Computed values

According to LAK on r²SCAN geometries, an In atom (bonded to 4 O; 3.57 Å from the defect) at interstitial H (charge +1; as a hydroxyl; nearest metals Ga at 2.4 Å, Ga at 2.5 Å, Ga at 3.2 Å, Ga at 3.2 Å and In at 3.5 Å) in amorphous In-Ga-Zn-O (In:Ga:Zn = 2:3:1) (remark: such values missed their lab check, which had only other elements; a learned potential made the glass; includes a lasting rearrangement of the glass; the sign means little, as η is near 1) has an indium-115 quadrupolar coupling C_Q of 199 MHz. According to r²SCAN+rVV10, a single Ir adatom at a B step (with a triangular microfacet), with Al in every second site of its edge, of Ir(111) (remark: this method missed its lab check on barriers; the adatom is metastable, as it's lower once it enters or rearranges the surface; the program warned about an electronic state; the added element's arrangement is assumed) has an exchange barrier for interlayer transport down the step, measured from the upper-edge site of 0.171 eV. According to DD-PBE0 on HSE06 geometries, the N$_{\mathrm{O}}$–S$_{\mathrm{O}}$ complex in wurtzite OZn (spin-1/2 center with charge 0, near-Cs symmetry) has a net spin magnetization summed over all N sites of 0.67 electrons, a net spin magnetization summed over all O sites of 0.10 electrons, a net spin magnetization summed over all S sites of 0.11 electrons and a net spin magnetization summed over all Zn sites of 0.12 electrons. At the PBEsol ΔSCF on r²SCAN+rVV10 geometries level, a C atom (bonded to 3 H and N; one of 2 alike) of intact adsorbed AlH3(NEtMe2) on adsorbate-free Cu (111) facet (at a coverage of 1.14/nm²) (remark: its lab check passed, but had no case like this; at best metastable, as a reacted form is lower; the hole is probably overscreened in this small cell; a charge-transfer final state, so the main line may lie higher) shows a binding energy of the C 1s photoemission line (zero at the Fermi level, calibrated using one measured line) of 286.97 eV. According to r²SCAN, a Zn atom (bonded to 4 O at 1.94 to 2.05 Å) in Ga-Zn-O in the amorphous phase (Ga:Zn at. ratio 1:5) (defect-free, melt-quenched sample 4) (remark: such values missed their lab check; a learned potential made the glass) has a QCC C_Q for Zn-67 of 23.8 MHz and a quadrupolar asymmetry parameter η$_{Q}$ of 0.27. According to r²SCAN, migration of the Mg interstitial in zincblende SZn (path: the lowest for long-range travel, charge +2) (remark: a rival form or path lies close; not checked against measurements) has an E$_{m}$(ΔV/V$_{0}$ = -1.5%, hydrostatic strain) of 0.925 eV, an E$_{m}$(ΔV/V$_{0}$ = +1.5%, hydrostatic strain) of 0.886 eV, a migration energy at -2% biaxial strain in the (001) plane for the most favorable orientation of 0.912 eV, a migration energy at +2% biaxial strain in the (001) plane for the most favorable orientation of 0.864 eV, a diffusion barrier for the most favourable orientation under uniaxial [110] loading, strain -1% of 0.893 eV and a diffusion barrier for the most favourable orientation under uniaxial [110] loading, strain +1% of 0.880 eV. At the HSE06 on r²SCAN geometries level, a Zn atom (bonded to 4 O; 3.86 Å from the defect) at interstitial H (charge -1; as H on metal; nearest metals Zn at 1.6 Å, In at 2.2 Å, Zn at 2.4 Å, Zn at 3.1 Å and In at 3.3 Å) in In-Zn-O in the amorphous phase (In:Zn at. ratio 1:2) (remark: such values missed their lab check; a learned potential made the glass; usually not the lowest form at this charge) shows a QCC C_Q for Zn-67 of -30.3 MHz. At the r²SCAN level, a Ga atom (bonded to 4 O; 3.89 Å from the defect) at an O vacancy with one H 3.7 Å away (charge -1; as H on metal; the missing O was bonded to 1 In, 1 Ga and 1 Zn; the metals nearest to the vacant site are In at 2.2 Å, In at 2.6 Å, Ga at 3.3 Å, Zn at 3.6 Å and Ga at 3.8 Å) in amorphous In-Ga-Zn-O (In:Ga:Zn = 2:1:1) (remark: such values missed their lab check; a learned potential made the glass; it may ionize in a larger cell; metals trap two of the electrons, and in HSE06 such forms are almost never as stable as charge +1; includes a lasting rearrangement of the glass) shows a ⁷¹Ga quadrupolar coupling constant C_Q of -19.5 MHz and a quadrupolar asymmetry parameter η$_{Q}$ of 0.59. At the CCSD(T)//ωB97X-D3(BJ) level, electron-impact ionization of Ir(allyl)(CO)$_{2}$ in the gas phase with cleavage to Ir(CO)$_{2}$⁺ + neutral allyl, leaving 2 free electrons (remark: not checked against measurements; a ground state's spin is unsure) shows a thermochemical reaction threshold ΔE(0 K) of 11.97 eV. At the PBE0-D3(BJ)//ωB97X-D3(BJ) level, the gas-phase silylation Ni(dmap)2 + SiH2Cl2 → Ni(SiHCl2)(dmap) + Hdmap (Hdmap: 1-dimethylamino-2-propanol, dmap: 1-dimethylamino-2-propoxide) (remark: not checked against measurements; the saddle lies below the separated products; spin-contaminated; part of the path wasn't followed, so the barrier may be higher) shows an enthalpy of the singlet transition state relative to the separated reactants at 298 K of 61.2 kJ/mol. According to RPBE ΔSCF on r²SCAN+rVV10 geometries, a Cl atom (in C2H6ClSi; bonded to Si, and to Ti of the surface) of reacted SiMe2Cl2 (split into C2H6ClSi (on Si and Ti) and Cl (on Ti)) on TiSi$_{2}$(001) (Strukturbericht C54, clean surface) (at a coverage of 0.64/nm²) (remark: its lab check passed, but had no case like this; the thin slab distorts; the surface is metastable, as it has a lower form; other products may be lower) has a binding energy of the Cl 2p3/2 photoemission line (zero at the Fermi level, calibrated using one measured line) of 200.01 eV. According to r²SCAN-D4/SMD//B3LYP-D4, Si-O cleavage by aqueous H$_{2}$PO$_{4}$⁻ etchant in a Si(OH)$_{3}$-OB(OH)$_{2}$ cluster model of BSG (borosilicate glass) (plus 3 explicit H2O, etchant conc. 1 M, proceeding associatively) (remark: this method missed its lab check; the change with temperature is unreliable) has a log10 k (Eyring, per bond, k in s⁻¹, 80 °C, 1 M etchant) of 4.9 and a log10 k (Eyring, per bond, k in s⁻¹, 160 °C, 1 M etchant) of 4.4. According to ωB97M-V/SMD//B3LYP-D4 with no outer waters, aqueous [VO(C5H7O2)(H2O)3]⁺ (distorted octahedral, doublet, ligand bound by 2 carbonyl O; ligand, in any protonation state: acetylacetonate) has a lowest Wiberg bond order from V to the ligand's carbonyl O of 0.47, a highest Wiberg bond order from V to the ligand's carbonyl O of 0.48, a V–oxo Wiberg bond index of 2.08, a lowest V–OH2 Wiberg bond index of 0.15 and a maximum vanadium–water bond order (Wiberg) of 0.29. At the harmonic transition-state theory on optB88-vdW//rev-vdW-DF2 level, the reaction WOF4* + Si* → WOF3* + SiF* on Si-terminated tetragonal WSi2(112) precovered with 12.9 O per nm² (simulation cell of 1.24 nm² in the surface plane) (remark: the same calculation in rev-vdW-DF2 missed its lab check on clean surfaces' barriers; the surface itself rearranges; it may split as it lands; the layer rearranges into a higher form than its reference, and a lower one may exist; the barrier may be too high, as the path starts above the reactants' lowest state; may include a further rebuilding of the surface) shows a log10 of the forward rate coefficient in s⁻¹ per surface site at 200 °C, for unit coverages of the reactants of -18.9, a log10 of the forward rate coefficient in s⁻¹ per surface site at 300 °C, for unit coverages of the reactants of -13.3 and a log10 of the forward rate coefficient in s⁻¹ per surface site at 400 °C, for unit coverages of the reactants of -9.4. According to r²SCAN with half a core hole, an O atom (neighbours Zn at 1.97 Å (which has 4 O), Ga at 2.02 Å (5 O), Zn at 2.10 Å (5 O), In at 2.16 Å (6 O)) in amorphous In-Ga-Zn-O (In:Ga:Zn = 1:3:6) (sample 5, generated by quenching, no defect introduced, smeared by 1 eV, energy axis anchored to the peak position measured for ZnO) (remark: not checked against measurements; a learned potential made the glass) has an O K-edge absorption intensity at the top of peak 1 of 2 (as a cross section) of 1.00 Mb and an O K-edge absorption cross section at the 2nd of 2 peaks of 0.90 Mb. At the r²SCAN level, the complex formed by a C-on-Si antisite and vanadium substituting for Si in 4H-CSi (4H polytype, charge +1, Cs symmetry, local vibrational mode: the 3rd highest of 6 found about its light atoms, in a phonon gap) (remark: its lab check passed, but had no case like this; the defect has a further local mode, which wasn't calculated) shows a harmonic frequency of 697 cm⁻¹, a harmonic frequency with ¹³C substituted for ¹²C at the defect C atom of 695 cm⁻¹ and an ω$_{harm}$ (¹²C → ¹³C at one C 1.68 Å from defect C) of 693 cm⁻¹. At the B2GP-PLYP-D3(BJ)//ωB97X-D3(BJ) level, the gas-phase ion-pair formation e⁻ + AsMe2(NHtBu) → AsMe2⁻ + NHtBu⁺ (rearranged) + e⁻ (remark: not checked against measurements) shows a thermochemical reaction threshold ΔE(0 K) of 7.04 eV. According to r²SCAN+rVV10, a single Cu adatom on Pt(111) with a quarter monolayer of C (remark: the program warned about an electronic state; the added element's arrangement is assumed) has a nearest C neighbor distance in the transition-state geometry of the most favorable hop of 2.02 Å, a height h at the TS of the most favorable hop, above the top atom of the clean surface of 1.02 Å, a Bader charge at the saddle point of the lowest-barrier hop of 0.55 e and an adatom local spin magnetic moment, magnitude, by Hirshfeld analysis at the saddle of the minimum-barrier hop of 0.00 Bohr magnetons. At the HSE06 level, near-interface O interstitial in SiO$_{2}$/Si(111) (0.9 Å into the Si from interface 1, bonded to 2 Si at charge 0) (remark: one site in one model; the defect moves or rebonds away from this site) shows a total spin moment in charge state 0 of 0.00 Bohr magnetons, a nearest-neighbor distance of the O atom, to Si, charge state 0 of 1.602 Å and a partial charge of the oxygen atom from intrinsic atomic orbitals, charge state 0 of -0.94 e. According to r²SCAN, P$_{\mathrm{Ge}}$ in α-quartz GeO$_{2}$ (charge +1, C2 symmetry, local vibrational mode: the 5th highest of 9, in a phonon gap) has a vibration angle of the defect's P atom with respect to the c-axis of 86 degrees. At the GGA-PBEsol level, the band of the antisymmetric deformation of CH3 bonded to N (12 modes per cell) at the reacting site after the step S-H* + Hf(NMe2)4 → S-Hf(NMe2)3* + HNMe2 on germanium (100)-(2×1) surface with one SH group and one hydrogen atom per dimer and the groups lined up on one side of the row (lateral cell size 1.3 nm²) (remark: not checked against measurements; the product may have lower forms) shows an IR intensity per cell with the field normal to the surface of 26 km/mol. At the r²SCAN level, an O atom (bonded to 1 Ga and 3 Zn at 1.87 to 2.20 Å) in amorphous In-Ga-Zn oxide (In:Ga:Zn = 2:1:3) (defect-free, quenched sample 4) (remark: such values missed their lab check; a learned potential made the glass) shows a ¹⁷O quadrupolar coupling constant C_Q of -2.60 MHz and a quadrupolar asymmetry parameter η$_{Q}$ of 0.78. According to one-shot HSE06 on r²SCAN+rVV10 orbitals and geometries, an unsupported 6-cation-layer slab model of the (111) surface of cubic fluorite CeO$_{2}$ (Fm-3m) (1×2 cell, bare, 1 Zr_Ce per 102 Å² cell, dopants in the second cation layer) (remark: not checked against measurements; the k-mesh can miss a band edge) has an ionization potential (IP) at the face nearest the dopants of 7.13 eV and an ionisation energy of the far face of 7.13 eV. At the HSE06-D3(BJ)//r²SCAN+rVV10 level, the reaction Zn-O-H* + Sn(NMe2)4 → Zn-O-Sn(NMe2)3* + HNMe2 (next cycle's ligand exchange; following O-H* + ZnMe2 → O-ZnMe* + CH4 and then O-ZnMe* + H2O → O-Zn(OH)* + CH4; the grafted Zn is bonded to one O and one OH of the surface) on hydroxylated α-cristobalite SiO$_{2}$(101) (single silanols, 4.9 OH/nm²) (periodic cell with a 1.63 nm² cross section) shows a calculated pre-reaction bandgap of the thin slab with surface states included of 6.74 eV, a pre-reaction HOMO level of the slab relative to E$_{vac}$ of -8.38 eV, a slab LUMO energy relative to vacuum before the reaction step of -1.64 eV, a calculated E$_{gap}$ (thin slab, incl. surface states, TS) of 4.49 eV, a calculated thin-slab band gap including surface states after the reaction and removal of any gaseous product of 4.55 eV and a highest occupied level of the slab relative to the vacuum level after the reaction and removal of any gaseous product of -5.64 eV.